DFT results

- Fe₂Pt₃Mn₂ (C2/m, #12): PBEsol (remark: not the ground state) atomic volume 14 Å³/atom
- Cs3NaSe4 (Immm): r2SCAN enthalpy of formation -1.1 eV atom⁻¹
- PtPd₂Ni₆ (C2/m, #12): PBEsol+DMFT max. long-lived d moment (PM state) 0.462 Bohr magnetons, largest unscreened (instantaneous) d-shell local moment 1.054 Bohr magnetons, quasiparticle mass renormalization 2.245
- Sc₅CoGa₄ (P4/mmm, #123), (001)-plane biaxial strain: -3%: vdW-DF2 calculated bandgap energy 0.0 eV
- Pb₂ZrSnO₆ (P4/mmm, #123): LAK atomic volume 14 Å³/atom
- La₄Cu₄O₄SSe₃ (P4mm, #99): GW (G₀W₀@HSE06) calculated minimum vertical band gap 2.826 eV
- C₃H₁₂AlN (R3m, #160), under 1 GPa: MGGAC (remark: doubtful) conduction-band effective mass 1.59 m_e
- calcium ferrite-type CaAl₂O₄ (Pnma, #62): r²SCANh calculated minimum vertical band gap 6.433 eV
- MgPbS₂ (Pmc2₁, #26): AM05 atomic volume 27 Å³/atom
- Pb₃CdSe₄ (I4/mmm, #139), under 2 GPa: LDA calculated bandgap energy 0.0 eV
- Ru2In3Pb (Pmmm): r2SCAN atomic volume 22 Å³/atom
- W₄SeTe₇ (Pm, #6), +2.4% uniaxial deformation along [100]: LDA direction-averaged hole mass m_h (harmonic mean) 1.280 m_e